First-principles data

CH3CHCH2 adsorbed on Co/Si-terminated CoSi2(110) | detailed balance with unit sticking on RPBE//rev-vdW-DF2 (remark: the same calculation in rev-vdW-DF2 missed its lab check on binding energies) | lg(k<sub>des</sub>/s⁻¹) at T = 200 °C 12.1 | lg(k<sub>des</sub>/s⁻¹) at T = 300 °C 13.1 | lg(k<sub>des</sub>/s⁻¹) at T = 400 °C 13.7
cyclo-CH<sub>2</sub>CH<sub>2</sub>CH<sub>2</sub>CH<sub>2</sub>CH<sub>2</sub>CH<sub>2</sub>CH<sub>2</sub>CH<sub>2</sub> adsorbed on Ir(111) | detailed balance with unit sticking on rev-vdW-DF2 (remark: this method missed its lab check on binding energies) | lg(k<sub>des</sub>/s⁻¹) at T = 200 °C 7.9 | lg(k<sub>des</sub>/s⁻¹) at T = 300 °C 9.4 | lg(k<sub>des</sub>/s⁻¹) at T = 400 °C 10.5
AlClF2 adsorbed on Al-terminated RuAl(100) | detailed balance with unit sticking on r2SCAN+rVV10//rev-vdW-DF2 (remark: the same calculation in rev-vdW-DF2 missed its lab check on binding energies) | lg(k<sub>des</sub>/s⁻¹) at T = 200 °C -14.3 | lg(k<sub>des</sub>/s⁻¹) at T = 300 °C -8.8 | lg(k<sub>des</sub>/s⁻¹) at T = 400 °C -5.0
MoCl<sub>3</sub> adsorbed on Si-terminated t-MoSi<sub>2</sub>(112) | detailed balance with unit sticking on optB88-vdW//rev-vdW-DF2 (remark: the same calculation in rev-vdW-DF2 missed its lab check on binding energies; some starts fell apart, so it may be short-lived) | lg(k<sub>des</sub>/s⁻¹) at T = 200 °C -30.9 | lg(k<sub>des</sub>/s⁻¹) at T = 300 °C -22.3 | lg(k<sub>des</sub>/s⁻¹) at T = 400 °C -16.4
Ti(CH3)Cl3 adsorbed on Al-terminated γ-TiAl(110) | detailed balance with unit sticking on rev-vdW-DF2 (remark: this method missed its lab check on binding energies) | lg(k<sub>des</sub>/s⁻¹) at T = 200 °C -5.6 | lg(k<sub>des</sub>/s⁻¹) at T = 300 °C -1.4 | lg(k<sub>des</sub>/s⁻¹) at T = 400 °C 1.5
SiO on Ni/Si-terminated NiSi(111) | detailed balance with unit sticking on optB88-vdW//rev-vdW-DF2 (remark: the same calculation in rev-vdW-DF2 missed its lab check on binding energies) | lg(k<sub>des</sub>/s⁻¹) at T = 200 °C -13.3 | lg(k<sub>des</sub>/s⁻¹) at T = 300 °C -8.0 | lg(k<sub>des</sub>/s⁻¹) at T = 400 °C -4.3
AlH<sub>3</sub>(N(CH<sub>3</sub>)<sub>3</sub>) adsorbed on Al-terminated Al<sub>3</sub>Ta(110) | detailed balance with unit sticking on RPBE//rev-vdW-DF2 (remark: the same calculation in rev-vdW-DF2 missed its lab check on binding energies) | lg(k<sub>des</sub>/s⁻¹) at T = 200 °C 10.2 | lg(k<sub>des</sub>/s⁻¹) at T = 300 °C 11.5 | lg(k<sub>des</sub>/s⁻¹) at T = 400 °C 12.4
AlCl on the Al-terminated (110) surface of Al<sub>3</sub>Ti | detailed balance with unit sticking on rev-vdW-DF2 (remark: this method missed its lab check on binding energies) | lg(k<sub>des</sub>/s⁻¹) at T = 200 °C -5.7 | lg(k<sub>des</sub>/s⁻¹) at T = 300 °C -2.0 | lg(k<sub>des</sub>/s⁻¹) at T = 400 °C 0.5